DFT results

orthorhombic Ir2La3Zn9 (space group Immm) was studied in r²SCAN, where its per-atom electron population of the occupied Zn(3d) states equals 9.9 and its occupied Zn 3d band centre relative to EF equals -7.36 eV.

monoclinic PSe5Ti4 (space group C2/m) was studied in r²SCAN, where its per-atom electron population of the occupied Ti(3d) states equals 2.8, its occupied Ti 3d band centre relative to EF equals -2.83 eV, its per-atom electron population of the occupied P(3p) states equals 3.9, its occupied P 3p band centre relative to EF equals -4.35 eV, its per-atom electron population of the occupied Se(4p) states equals 4.5 and its occupied Se 4p band centre relative to EF equals -3.29 eV.

Within r²SCAN, tetragonal In4Pd2Rh (space group I4/mmm) is found to have a per-atom electron population of the occupied In(5p) states of 2.0 and an occupied In 5p band centre relative to EF of -3.76 eV.

tetragonal CuGe4Ni3Y2 (space group P-4m2) was studied in r²SCAN, where its per-atom electron population of the occupied Y(4d) states equals 2.2, its occupied Y 4d band centre relative to EF equals -2.80 eV, its per-atom electron population of the occupied Ni(3d) states equals 8.9, its occupied Ni 3d band centre relative to EF equals -2.21 eV, its per-atom electron population of the occupied Cu(3d) states equals 9.7 and its occupied Cu 3d band centre relative to EF equals -3.54 eV.

Hf2Pd (space group Fd-3m) was studied in r²SCAN, where its per-atom electron population of the occupied Hf(5d) states equals 2.9, its occupied Hf 5d band centre relative to EF equals -2.12 eV, its per-atom electron population of the occupied Pd(4d) states equals 9.1 and its occupied Pd 4d band centre relative to EF equals -4.20 eV.

monoclinic K3LiO6Pd2 (space group C2/m) was studied in r²SCAN, where its per-atom electron population of the occupied K(3p) states equals 5.9, its centroid of the occupied K 3p PDOS (E_VBM = 0) equals -12.97 eV, its per-atom electron population of the occupied Pd(4d) states equals 7.9, its centroid of the occupied Pd 4d PDOS (E_VBM = 0) equals -3.47 eV, its per-atom electron population of the occupied O(2p) states equals 5.0 and its centroid of the occupied O 2p PDOS (E_VBM = 0) equals -2.40 eV.

Within r²SCAN, hexagonal Hf2In (space group P63/mmc) is found to have a per-atom electron population of the occupied Hf(5d) states of 3.1, an occupied Hf 5d band centre relative to EF of -1.56 eV, a per-atom electron population of the occupied In(5s) states of 1.1, an occupied In 5s band centre relative to EF of -6.30 eV, a per-atom electron population of the occupied In(5p) states of 2.5 and an occupied In 5p band centre relative to EF of -2.51 eV.

Within r²SCAN+U, tetragonal FeMg14MnO16 (space group P4/mmm) is found to have a per-atom electron population of the occupied Mn(3d) states of 5.2, a centroid of the occupied Mn 3d PDOS (E_VBM = 0) of -2.62 eV, a per-atom electron population of the occupied Fe(3d) states of 6.2, a centroid of the occupied Fe 3d PDOS (E_VBM = 0) of -3.57 eV, a per-atom electron population of the occupied O(2p) states of 5.5 and a centroid of the occupied O 2p PDOS (E_VBM = 0) of -4.06 eV.

Within r²SCAN+rVV10, C4H10Cl2NOP (space group P21/c) is found to have a per-atom electron population of the occupied O(2p) states of 4.9, a centroid of the occupied O 2p PDOS (E_VBM = 0) of -2.66 eV, a per-atom electron population of the occupied N(2p) states of 4.2, a centroid of the occupied N 2p PDOS (E_VBM = 0) of -4.11 eV, a per-atom electron population of the occupied Cl(3p) states of 5.3 and a centroid of the occupied Cl 3p PDOS (E_VBM = 0) of -2.78 eV.

Within r²SCAN, Ba3Pb2BiO9 (space group P-1) is found to have a per-atom electron population of the occupied Bi(6s) states of 1.2, an occupied Bi 6s band centre relative to EF of -9.64 eV, a per-atom electron population of the occupied Bi(6p) states of 1.1, an occupied Bi 6p band centre relative to EF of -5.10 eV, a per-atom electron population of the occupied O(2p) states of 5.1 and an occupied O 2p band centre relative to EF of -3.00 eV.

Within r²SCAN+rVV10, InNpI6 (space group C2) is found to have a per-atom electron population of the occupied I(5p) states of 5.2 and a centroid of the occupied I 5p PDOS (E_VBM = 0) of -2.24 eV.

monoclinic GaPt2Sr2 (space group C2/c) was studied in r²SCAN, where its per-atom electron population of the occupied Pt(5d) states equals 9.3, its occupied Pt 5d band centre relative to EF equals -3.16 eV, its per-atom electron population of the occupied Ga(4s) states equals 1.5, its occupied Ga 4s band centre relative to EF equals -6.30 eV, its per-atom electron population of the occupied Ga(4p) states equals 2.6 and its occupied Ga 4p band centre relative to EF equals -2.61 eV.

Within r²SCAN, tetragonal Al4Ge2RuY2 (space group I4/mmm) is found to have a per-atom electron population of the occupied Y(4d) states of 2.2, an occupied Y 4d band centre relative to EF of -2.49 eV, a per-atom electron population of the occupied Ru(4d) states of 7.8, an occupied Ru 4d band centre relative to EF of -2.72 eV, a per-atom electron population of the occupied Al(3p) states of 1.9 and an occupied Al 3p band centre relative to EF of -3.84 eV.

hexagonal InMgTm (space group P-62m) was studied in r²SCAN, where its per-atom electron population of the occupied Tm(5d) states equals 2.1, its occupied Tm 5d band centre relative to EF equals -1.94 eV, its per-atom electron population of the occupied In(5s) states equals 1.3, its occupied In 5s band centre relative to EF equals -6.12 eV, its per-atom electron population of the occupied In(5p) states equals 3.2 and its occupied In 5p band centre relative to EF equals -2.13 eV.

monoclinic MgNSc3 (space group Cm) was studied in r²SCAN, where its per-atom electron population of the occupied Sc(3d) states equals 1.8, its occupied Sc 3d band centre relative to EF equals -1.60 eV, its per-atom electron population of the occupied N(2p) states equals 4.2 and its occupied N 2p band centre relative to EF equals -4.31 eV.

MgBi2 (space group I4/mmm) was studied in r²SCAN+rVV10, where its per-atom electron population of the occupied Bi(6s) states equals 1.9, its occupied Bi 6s band centre relative to EF equals -10.97 eV, its per-atom electron population of the occupied Bi(6p) states equals 3.6 and its occupied Bi 6p band centre relative to EF equals -2.65 eV.

rhombohedral AsSi3Te4Y8 (space group R-3m) was studied in r²SCAN+rVV10, where its per-atom electron population of the occupied Y(4d) states equals 2.0, its per-atom electron population of the occupied Si(3p) states equals 3.3, its occupied Si 3p band centre relative to EF equals -1.67 eV, its per-atom electron population of the occupied As(4s) states equals 1.5, its occupied As 4s band centre relative to EF equals -11.02 eV and its per-atom electron population of the occupied As(4p) states equals 4.0.

Within r²SCAN+U, monoclinic Cr3La2MoO12Sr2 (space group C2/m) is found to have a per-atom electron population of the occupied La(5d) states of 1.1, a centroid of the occupied La 5d PDOS (E_VBM = 0) of -3.95 eV, a per-atom electron population of the occupied La(4f) states of 0.2, a centroid of the occupied La 4f PDOS (E_VBM = 0) of -2.99 eV, a per-atom electron population of the occupied Cr(3d) states of 4.1 and a centroid of the occupied Cr 3d PDOS (E_VBM = 0) of -2.82 eV.

Within r²SCAN, monoclinic GeRu6V5 (space group P2/m) is found to have a per-atom electron population of the occupied Ge(4p) states of 2.9 and an occupied Ge 4p band centre relative to EF of -4.82 eV.

Ba3Mg2Au4 (space group C2/m) was studied in r²SCAN, where its per-atom electron population of the occupied Ba(5p) states equals 6.0, its occupied Ba 5p band centre relative to EF equals -14.16 eV, its per-atom electron population of the occupied Au(5d) states equals 9.8 and its occupied Au 5d band centre relative to EF equals -4.71 eV.

Within r²SCAN, orthorhombic CInTi4 (space group Cmcm) is found to have a per-atom electron population of the occupied Ti(3d) states of 2.9, an occupied Ti 3d band centre relative to EF of -1.78 eV, a per-atom electron population of the occupied In(5s) states of 1.2, an occupied In 5s band centre relative to EF of -6.51 eV, a per-atom electron population of the occupied In(5p) states of 2.7 and an occupied In 5p band centre relative to EF of -2.53 eV.

orthorhombic Ga3La2Ni (space group Fmmm) was studied in r²SCAN, where its per-atom electron population of the occupied La(5d) states equals 2.0, its occupied La 5d band centre relative to EF equals -1.92 eV, its per-atom electron population of the occupied La(4f) states equals 0.1, its occupied La 4f band centre relative to EF equals -1.22 eV, its per-atom electron population of the occupied Ni(3d) states equals 8.9 and its occupied Ni 3d band centre relative to EF equals -1.62 eV.

Within r²SCAN, monoclinic Cr3Ge4Sc2 (space group P21/c) is found to have a per-atom electron population of the occupied Ge(4p) states of 3.1 and an occupied Ge 4p band centre relative to EF of -3.29 eV.

La3RhSb (space group Pnma) was studied in r²SCAN+rVV10, where its per-atom electron population of the occupied Sb(5s) states equals 1.5, its occupied Sb 5s band centre relative to EF equals -9.36 eV, its per-atom electron population of the occupied Sb(5p) states equals 3.7 and its occupied Sb 5p band centre relative to EF equals -2.60 eV.

monoclinic AgKO6P2 (space group P21/c) was studied in r²SCAN, where its per-atom electron population of the occupied K(3p) states equals 6.0, its centroid of the occupied K 3p PDOS (E_VBM = 0) equals -11.97 eV, its per-atom electron population of the occupied Ag(4d) states equals 9.9, its centroid of the occupied Ag 4d PDOS (E_VBM = 0) equals -0.91 eV, its per-atom electron population of the occupied P(3p) states equals 1.1 and its centroid of the occupied P 3p PDOS (E_VBM = 0) equals -6.59 eV.

Within r²SCAN, trigonal MnO6PtSr (space group P312) is found to have a per-atom electron population of the occupied Mn(3d) states of 4.8, a centroid of the occupied Mn 3d PDOS (E_VBM = 0) of -3.49 eV, a per-atom electron population of the occupied Pt(5d) states of 7.1, a centroid of the occupied Pt 5d PDOS (E_VBM = 0) of -5.00 eV, a per-atom electron population of the occupied O(2p) states of 4.9 and a centroid of the occupied O 2p PDOS (E_VBM = 0) of -3.06 eV.

orthorhombic AlCo6Hf5 (space group Immm) was studied in r²SCAN, where its per-atom electron population of the occupied Hf(5d) states equals 3.2, its occupied Hf 5d band centre relative to EF equals -2.67 eV, its per-atom electron population of the occupied Co(3d) states equals 7.8, its occupied Co 3d band centre relative to EF equals -2.33 eV, its per-atom electron population of the occupied Al(3p) states equals 2.6 and its occupied Al 3p band centre relative to EF equals -3.27 eV.

Within r²SCAN+rVV10, cubic Br6Fr2KTl (space group Fm-3m) is found to have a per-atom electron population of the occupied K(3p) states of 6.0, a centroid of the occupied K 3p PDOS (E_VBM = 0) of -11.71 eV, a per-atom electron population of the occupied Tl(6s) states of 1.1, a centroid of the occupied Tl 6s PDOS (E_VBM = 0) of -5.55 eV, a per-atom electron population of the occupied Tl(6p) states of 1.4 and a per-atom electron population of the occupied Br(4p) states of 5.5.

Within r²SCAN, Zr5Sn3Sb (space group P63/mcm) is found to have a per-atom electron population of the occupied Sb(5s) states of 1.5, an occupied Sb 5s band centre relative to EF of -10.51 eV, a per-atom electron population of the occupied Sb(5p) states of 3.4 and an occupied Sb 5p band centre relative to EF of -3.93 eV.

trigonal ErLi3Sb2 (space group P-3m1) was studied in r²SCAN, where its per-atom electron population of the occupied Er(5d) states equals 2.0, its per-atom electron population of the occupied Sb(5s) states equals 1.6, its occupied Sb 5s band centre relative to EF equals -9.59 eV, its per-atom electron population of the occupied Sb(5p) states equals 4.4 and its occupied Sb 5p band centre relative to EF equals -2.72 eV.

Within r²SCAN, cubic Ba2H6LiNa (space group Fm-3m) is found to have a per-atom electron population of the occupied Ba(5p) states of 6.0, a centroid of the occupied Ba 5p PDOS (E_VBM = 0) of -12.29 eV, a per-atom electron population of the occupied H(1s) states of 1.6 and a centroid of the occupied H 1s PDOS (E_VBM = 0) of -1.61 eV.

Within r²SCAN, orthorhombic AsCaCuO5 (space group P212121) is found to have a per-atom electron population of the occupied O(2p) states of 5.0 and a centroid of the occupied O 2p PDOS (E_VBM = 0) of -2.91 eV.